## tungsten silicide (WSi2) [I4/mmm, no. 139], substitutional germanium on the silicon site (Ge_Si)
r2SCAN meta-GGA results
remark: not checked against measurements; may not be converged with the cell's size
Ge impurity formation energy, referenced to bulk Ge and bulk Si: 0.80 eV

## gas-phase dissociation Ti(NMe2)3(OSiH3)⁺ → Ti(NMe2)2(OSiH3)⁺ + NMe2
ωB97M-V//ωB97X-D3(BJ) results
remark: not checked against measurements
fragmentation energy at 0 K: 2.35 eV

## aqueous cleavage of the Sn-O bond of Sn(OH)3-OZn(OH)(H2O)2 (a cluster model of an oxide of In, Ga, Zn or Sn, such as IGZO or ITO) by oxalic acid, 3 further explicit waters, etchant at 1 mol/L, a path on which the metal first binds the new group
r2SCAN-D4/SMD//B3LYP-D4 results
remark: this method missed its lab check; the metal has fewer neighbors than in many solids, so may react far more easily than its film; the metal may hold too few waters; ωB97M-V's barriers on metals are below measured ones; forms with a further bridge, which can be much lower, were left out
ΔG‡(25 °C, largest rise from reactants or any earlier minimum): 78.1 kJ/mol
log10 of the per-bond transition state theory rate in s⁻¹ at 25 °C in 1 M etchant: -0.9

## gaseous MoCl3(OiPr), name: trichloro(isopropoxo)molybdenum
G0W0@ωB97X-D3(BJ)//ωB97X-D3(BJ) results
remark: not checked against measurements
IE of occupied level 7, numbered from the top with degenerate levels merged: 12.2 eV
IE of occupied level 8, numbered from the top with degenerate levels merged: 12.5 eV
IE of occupied level 9, numbered from the top with degenerate levels merged: 12.6 eV
IE of occupied level 10, numbered from the top with degenerate levels merged: 13.2 eV
IE of occupied level 11, numbered from the top with degenerate levels merged: 13.3 eV
IE of occupied level 12, numbered from the top with degenerate levels merged: 13.4 eV

## monoclinic HfO2(001) hydroxylated to 7.6 bridged OH groups/nm², C atom (in C9H24HfN3; bonded to 3 H and N; one of 3 alike) of the adsorbed product of the step O-H* + Hf(NEtMe)4 → O-Hf(NEtMe)3* + HNEtMe, coverage 0.95 per nm²
HSE06 ΔSCF on r2SCAN+rVV10 geometries results
remark: not checked against measurements; the product may have lower forms
carbon 1s core-electron binding-energy shift relative to C bonded to 3 H and N in gaseous Hf(NEtMe)4, averaged over 4 such atoms: -0.66 eV

## amorphous In-Ga-Zn-O (In:Ga:Zn = 3:2:1), O atom (bonded to 3 In and 1 Ga at 1.98 to 2.32 Å), defect-free, quenched sample 7
r2SCAN meta-GGA results
remark: such values missed their lab check; a learned potential made the glass; the sign means little, as η is near 1
¹⁷O quadrupole coupling C_Q (eQV_zz/h): -2.52 MHz
electric-field-gradient (EFG) asymmetry η: 0.97

## substitutional silicon (Si_Ga) near the interface in an amorphous Al2O3-on-InGaZnO4 stack, both layers amorphous, 0.3 Å into the amorphous InGaZnO4 from interface 2, at a site bonded to 5 O
HSE06 hybrid DFT results
remark: one site in one model; a metastable level; the glass itself may hold the carrier; not converged with the cell's size; this method missed its lab check
(+2/+1) charge transition level above the a-InGaZnO4 VBM: 0.92 eV
trap level (+2/+1) below EC of a-InGaZnO4: 1.71 eV
(+2/+1) charge transition level above the a-Al2O3 VBM: 0.79 eV
trap level (+2/+1) below EC of a-Al2O3: 4.65 eV

## dicopper oxide (Cu2O) [Pn-3m, no. 224], N_i migration, path: the lowest for long-range travel, charge +1
HSE06 hybrid DFT results
remark: not checked against measurements
migration barrier: 1.15 eV

## As at the bcc Mo Σ3(110) twist grain boundary, one solute atom per 0.84 nm²
RPBE results
remark: only its sign in r2SCAN was checked against measurements
effect of solute on work of separation, per solute atom, Rice-Wang (positive = cohesion-enhancing, negative = embrittling), without solute rearrangement to other surface sites: -1.83 eV

## perovskite SrZrO3 with 2 interstitial H and 1 Sr vacancy in 8 formula units, lowest arrangement found, stress-free, space group Pm
r2SCAN+rVV10 results
remark: not checked against measurements
calculated E_gap: 4.0 eV

## TiN(001)/m-HfO2(010)/TiN(001) stack with 7.5 extra O atoms per nm², Hf atom (bonded to 7 O at 2.05 to 2.40 Å and 1 F at 2.69 Å; bonded to the added F; 3.2 Å into the monoclinic HfO2(010) from the electrode's outer plane) at interstitial F (0.6 Å outside the electrode's outer plane) in a stack
r2SCAN meta-GGA results
remark: one small model of the interface; includes a wider rearrangement of the stack; atoms move off their sites
ground-state net Bader charge on the hafnium atom: 2.71 e
electron accumulation on the atom upon its core ionization, counted over bands within approx. 1 eV of the Fermi level: 0.08

## Si3N4/Al0.25Ga0.75N system (polar Al0.25Ga0.75N orientations), N atom (bonded to 1 N at 1.64 Å, 2 Si at 1.77 to 1.82 Å and 1 Ga at 2.06 Å; 2.7 Å from the defect's centre; 1.4 Å into the amorphous Si3N4 from the interface at the metal face (0001) of Al0.25Ga0.75N) at an N dangling bond (backed by two Si and one Ga) (charge +1; 1.3 Å into the amorphous Si3N4 from the interface at the metal face (0001) of Al0.25Ga0.75N) in a stack
PBEsol ΔSCF on HSE06 geometries results
remark: atoms' shifts narrowly missed their lab check; one small model of the interface; includes a wider rearrangement of the stack
ΔBE (N 1s, same atom, with defect minus without): 2.33 eV
initial-state N 1s binding energy shift relative to the same atom in the defect-free structure: 2.63 eV
final-state contribution to the N 1s core-level shift relative to the same atom without the defect: -0.30 eV

## splitting of surface-bound Zn(C2H5)(acac) into Zn(C2H5)* and acac* at Pt(111), acac: acetylacetonate
r2SCAN+rVV10//rev-vdW-DF2 results
remark: this method puts whole depositions too far uphill; a bond is so stretched that an adsorbate may be little more than its pieces; a pose with a barely broken bond is lower
reaction energy E_rxn, non-interacting separate adsorbates: 0.72 eV

## Sc–O bond-breaking reaction between HF2⁻ and Sc(OH)2(H2O)-OSi(OH)3 (scandium silicate in the cluster approximation) under aqueous conditions, 3 further explicit waters, etchant at 1 mol/L, a path on which the metal first binds the new group
ωB97M-V/SMD//B3LYP-D4 results
remark: this method missed its lab check; includes the metal's uptake of water; the metal may hold too few waters; forms with a further bridge, which can be much lower, were left out
electronic energy of the reactant complex relative to the isolated reactants: -157.4 kJ/mol
TS1 electronic energy relative to the free reactants (Sc-F bond forms): -150.4 kJ/mol
electronic energy of the first intermediate (bond intact, new non-water ligand on the metal) relative to the separated reactants: -188.1 kJ/mol
TS2 electronic energy referenced to the free reactants (Sc-F bond-forming step): -149.4 kJ/mol
electronic energy change from separated reactants to the second intermediate, in which the metal has gained a ligand other than water and the bond is still intact: -208.5 kJ/mol
relative electronic energy of TS3 (transfer of 2 H, separated reactants = 0): -161.0 kJ/mol

## clean NiAl(110) surface, ordered monolayer of the thiol C6HF5S (R-SH → RS* + ½ H2, R = pentafluorophenyl), 3.46 molecules per nm², 2 per cell
optB88-vdW on rev-vdW-DF2 geometries results
remark: not checked against measurements
reaction energy per molecule relative to the uncoated surface and gas-phase molecules (negative = favorable): -1.51 eV

## fluorinated rutile SnO2(110) (9.3 F/nm²), top Sn atom (originally bonded to 5 O and 1 F) carrying 1 NH3, 1.29 nm² cell
r2SCAN+rVV10 results
remark: a state may be metastable; sensitive to the slab's thickness
atomic charge of Sn from Bader analysis: 2.57 e
sum of the Bader charges of the ligands: 0.23 e
outward shift of the Sn atom: -0.09 angstrom
shortest tin–surface bond length: 2.05 angstrom
number of remaining Sn–surface bonds: 5

## anatase TiO2(001) following replacement of oxygen by chlorine on the bare surface, 5.5 O/nm² removed and 2 Cl added per O, reaction O(surface) + 2 HCl(g) → 2 Cl(surface) + H2O(g), 1.28 nm² cell
rev-vdW-DF2//r2SCAN+rVV10 results
remark: not checked against measurements; a rebuilt layer, which a real surface needn't reach; the starting surface has a lower form
mean differential reaction energy over the range from zero to this coverage: -1.05 eV
mean reaction energy between 3.1 nm⁻² and this coverage: -0.38 eV

## selenium-doped In2O3 (Ia-3) containing 9.5×10²⁰ cm⁻³ of substitutional Se_In (3.12% of that sublattice), periodic array of neutral dopants, site beside 6 O, at the undoped r2SCAN lattice, site symmetry 1, no spin-orbit coupling
LAK on r2SCAN geometries results
remark: not checked against measurements
calculated undoped band-gap energy Eg0: 1.913 eV

## single lead atom on the (111) face of nickel
transition-state theory on r2SCAN+rVV10 with RPBE's prefactor results
remark: this method missed its lab check on barriers; only a scale, as the barrier is under 3 kT
site-to-site jump frequency per path along the easiest direction at 25 °C: 7.8e+10 s⁻¹
site-to-site jump frequency per path along the easiest direction at 100 °C: 1.2e+11 s⁻¹
site-to-site jump frequency per path along the easiest direction at 250 °C: 2e+11 s⁻¹
site-to-site jump frequency per path along the easiest direction at 400 °C: 2.6e+11 s⁻¹

## antiferrodistortive strontium titanium oxide, vacant titanium site (Va_Ti), net spin 1 μB at charge -3 and 0 μB at charge -4
HISS + one-dimensional multiphonon theory with HSE06 coupling results
remark: one charge is never the lowest (negative U); depends on the cell's size; may include a distortion of the host itself; from an extrapolated curve; other routes probably dominate; such values missed their lab check badly, and real capture can be far faster
direct MPE hole capture cross section at 300 K (initial charge -4): 5.8e-18 cm²

## all-amorphous HfO2-on-Al2O3 stack, interstitial H (charge -1; 2.3 Å into the amorphous HfO2 from the interface; nearest its centre are H at 0.0 Å, Hf at 2.0 Å and Hf at 2.0 Å) in a stack
PBEsol on HSE06 geometries results
remark: atoms' shifts narrowly missed their lab check; one small model of the interface
defect-induced chemical shift of the oxygen 1s binding energy (initial state, one atom, higher-valued of 2 environments at 3.6 Å from the defect centre): -0.30 eV
defect-induced initial-state ΔEB(Al 2p) for one atom at a distance of 3.7 Å from the defect center: -0.19 eV
defect-induced initial-state ΔEB(Hf 4f) for one atom at a distance of 3.7 Å from the defect center: -0.33 eV
defect-induced initial-state ΔEB(O 1s) for one atom at a distance of 3.7 Å from the defect center: -0.23 eV

## amorphous In-Ga-Zn-O (In:Ga:Zn = 3:1:2), O atom (of a hydroxyl; neighbours In at 2.25 Å (which has 5 O), In at 2.27 Å (5 O), In at 2.51 Å (7 O); H at 0.979 Å; 0.98 Å from the defect) at interstitial H (charge +1; as a hydroxyl; nearest metals Zn at 2.5 Å, In at 2.5 Å, In at 2.8 Å, In at 2.9 Å and Ga at 2.9 Å), 1 eV broadening, energy scale calibrated to ZnO's measured peak
LAK with a full core hole on r2SCAN geometries results
remark: not checked against measurements; a learned potential made the glass
peak absorption cross section at the oxygen K edge (1st peak out of 2): 1.12 Mb
O K-edge XAS peak cross-section (peak 2 of 2): 1.00 Mb

## silicon–oxygen bond rupture by F⁻ together with NH4⁺ in water for the Si(CH3)2(OH)–OSiH3 cluster representing a low-k organosilicate, 3 further explicit waters, etchant at 1 mol/L, its parts already together, associative path
B3LYP-D4/C-PCM results
remark: this method missed its lab check
Gibbs free energy at 25 °C of the upper point relative to the lower point (points taken from the ωB97M-V barrier): 86.0 kJ/mol

## a shorted capacitor of polar (Pca21) Hf0.5Zr0.5O2 (001) between Ti-ended TiN(111) electrodes, 8 cation planes thick, ordered alloy, rock-salt TiN strained to fit the film, abrupt single-domain model, polarization counted from cubic fluorite, with 1/6 O removed for each outermost cation at its top interface, polarized away from the top interface
HSE06 band edges on the r2SCAN+rVV10 line-up results
remark: this method missed its lab check; the film became distorted at an interface
electron SBH at the interface on the head side of the polarization vector: 0.80 eV

## amorphous Ga-Zn oxide (Ga:Zn = 2:1), 48 Ga atoms, defect-free, quenched sample 8
r2SCAN meta-GGA results
remark: not checked against measurements; a learned potential made the glass
σ of the initial-state Ga 1s CLS over atoms: 0.24 eV
lowest Ga 1s binding energy relative to the mean over Ga atoms (initial state): -0.66 eV
ΔBE_max(Ga 1s) (initial-state approximation, referenced to the site average): 0.77 eV

## tantalum nitride Ta4N5 [I4/m, no. 87], titanium interstitial defect (Ti_i)
r2SCAN meta-GGA results
remark: not checked against measurements
solution energy of Ti relative to bulk Ti: -1.13 eV

## ZrN [Fm-3m], In on N's site, rich limits set by the pure elements or spontaneous vacancies, ignoring other compounds
RPBE on r2SCAN geometries results
remark: not checked against measurements
defect formation energy of dissolved In, Zr-rich chemical potentials, bulk In reference: 6.98 eV
defect formation energy of dissolved In, N-rich chemical potentials, bulk In reference: 8.95 eV

## SiH2I2* → SiHI2* + H* on Si-terminated CoSi2(111) with 3.4 EtCp nm⁻² preadsorbed, 1.49 nm² cell
optB88-vdW//rev-vdW-DF2 results
remark: the same calculation in rev-vdW-DF2 missed its lab check on clean surfaces' barriers; the layer has a lower arrangement that the search missed; the barrier may be too low, as DFT didn't follow the whole path
barrier height from the adsorbed reactant to the transition state: 1.68 eV
saddle-point energy with respect to the gaseous reactant: 1.03 eV

## H-terminated 4H-SiC(0001) (one H per surface Si atom), band of the symmetric Hf-N stretch of N bonded to two C and Hf (mixed with the rock of CH3 bonded to N; symmetric N-C stretch of CH3 bonded to N; one mode per cell) at the reacting site after the step Si-H* + Hf(NMe2)4 → Si-Hf(NMe2)3* + HNMe2, 1.0 nm² cell
rev-vdW-DF2 results
remark: the product may have lower forms
harmonic normal-mode frequency: 535 cm⁻¹

## interstitial H near SiO2 on polar Al0.25Ga0.75N faces, 1.5 Å into the amorphous SiO2 from interface 1, the metal face, (0001), of Al0.25Ga0.75N against SiO2, bonded to 1 N at charge +1, bonded to 1 Al at charge -1
HSE06 hybrid DFT results
remark: one site in one model; a metastable level; the H stays a proton, with its electrons on the stack's own atoms; its depth differs with its charge; this method missed its lab check; includes rebonding
vertical charge transition level above the Al0.25Ga0.75N VBM (charge 0 → +1): 1.64 eV
reorganization energy in the final charge state, q = 0 → +1: 1.83 eV
1D configuration coordinate offset ΔQ, charge states +1/0: 15.6 amu^½ Å

## diffusion of the pair of substitutional Ru and a vacancy on Al sites along the (112)[1-10] symmetric tilt grain boundary in θ-CuAl2
r2SCAN meta-GGA results
remark: not checked against measurements; the defect's lowest form includes an antisite, and might come apart
defect segregation energy with respect to bulk CuAl2 (negative = bound): -2.56 eV

## gas-phase dissociation TaCl3(OiPr)2 → TaCl3(OiPr) + OiPr
PBE0-D3(BJ)//ωB97X-D3(BJ) results
remark: not checked against measurements
bond dissociation energy D_0: 4.21 eV